DFT results

rev-vdW-DF2 gives SiCl$_{4}$* → SiCl$_{3}$* + Cl* on Si-terminated Mo$_{3}$Si(110) with 7.4 Cl nm⁻² preadsorbed (1.35 nm² cell) (remark: the layer rearranges into a higher form than its reference, and a lower one may exist) a transition-state Si–Cl bond length for the bond being broken of 2.46 Å, an absolute value of the transition-state imaginary frequency, frozen slab of 72 cm⁻¹, a Bader charge on the adsorbate in the transition state (net) of -0.39 e and a zero-point vibrational energy correction to the forward reaction barrier of -0.02 eV.